First-principles data

r2SCAN+rVV10 on rescaled r2SCAN geometries run on IrAl (Pm-3m), fluorine trapped by the iridium vacancy (remark: not checked against measurements; the real crystal is probably full of vacancies, unlike this ideal one) finished: common logarithm of the vacancy content per matrix atom that puts half of the F in F–vacancy complexes at 100 °C = -49.2, common logarithm of the vacancy content per matrix atom that puts half of the F in F–vacancy complexes at 400 °C = -27.7, common logarithm of the vacancy content per matrix atom that puts half of the F in F–vacancy complexes at 800 °C = -17.8
r2SCAN+rVV10 on rescaled r2SCAN geometries run on ScAl (Pm-3m), F trapped at a vacancy of Al (remark: not checked against measurements) finished: common logarithm of the vacancy content per matrix atom that puts half of the F in F–vacancy complexes at 100 °C = -18.8, common logarithm of the vacancy content per matrix atom that puts half of the F in F–vacancy complexes at 400 °C = -10.5, common logarithm of the vacancy content per matrix atom that puts half of the F in F–vacancy complexes at 800 °C = -6.7